Crystal, Space group, Case, Functional, Remark, Work function Φ [eV]
rhombohedral Al2Ru4NbTi (10-10), "R-3m, no. 166", film thickness 6.2 Å, PBE, -, 4.23
monoclinic NbHfS4, "P2/m, no. 10", "2D form, 3-layer slab", LDA, -, 5.64
Rh, -, "(311) film, about 11 Å thick, with Pt for the outermost Rh", RPBE, -, 5.04
nickel monosilicide, -, "(001) slab, around 8 angstroms thick, outermost silicon swapped out for aluminum", PBEsol, -, 4.08
orthorhombic Pt2SrBaSb6 (110), "Amm2, no. 38", film thickness 8.0 Å, PBE, -, 3.68
trigonal HfSTe, "P3m1, no. 156", "2D form, 2-layer slab", LDA, doubtful, 5.10
ZrTiSi2, Pmn21, "(100) surface, 7.5 Å film", AM05, -, 3.69
Ta2NbSi6, C222, "(001) surface, 19.7 Å film", rev-vdW-DF2, -, 4.54
full-Heusler Co2FeGe (110), -, film thickness 8.0 Å, PBEsol, -, 4.83
orthorhombic TaHfSi (010), "Ima2, no. 46", film thickness 6.3 Å, r²SCAN, -, 3.50
rhombohedral TaZrC2 (11-20), "R-3m, no. 166", film thickness 9.6 Å, PBEsol, -, 3.66
orthorhombic Cu2NiPt (110), "Pmm2, no. 25", film thickness 6.3 Å, PBEsol, -, 5.32